DFT results

Task: estimate the r2SCAN+rVV10 with HSE06 band edges result for a substitutional aluminum impurity at the germanium site (Al_Ge) in δ-GeS2 (remark: further charges may be stable).
Answer: ZPL energy for electron capture by the 0 charge state 2.34 eV, relaxation energy E_rel (electron capture, initial charge 0) 0.84 eV, average phonon energy for electron capture in charge state 0 30 meV, lower limit of the Huang-Rhys parameter for electron capture at q = 0 28.0, classical activation energy for non-radiative electron capture by a centre of charge 0 0.68 eV and vertical emission energy for radiative electron capture by the 0 state 1.51 eV

Task: estimate the DFT (r2SCAN) result for tetragonal Lu2Ge2O7 (101) (O termination above O).
Answer: calculated surface gap 3.39 eV

Task: estimate the r2SCAN with HSE06 band edges result for a nitrogen vacancy defect (Vac_N) in anti-bixbyite Mg3N2 (Wyckoff position 8a (0, 0, 0)).
Answer: (3+/2+) triple donor level above the valence band 0.29 eV, (3+/2+) triple donor level below the conduction band 2.46 eV, (2+/+) double donor level above the valence band 1.09 eV, (2+/+) double donor level below the conduction band 1.67 eV, (+/0) donor level above the valence band 2.72 eV and (+/0) donor level below the conduction band 0.03 eV

Task: estimate the r2SCAN with HSE06 band edges result for a sulfur vacancy defect (Vac_S) in B2CS (I-42d) (remark: further charges may be stable).
Answer: (2+/+) double donor level above the valence band 0.37 eV, (2+/+) double donor level below the conduction band 1.85 eV, (+/0) donor level above the valence band 0.88 eV and (+/0) donor level below the conduction band 1.34 eV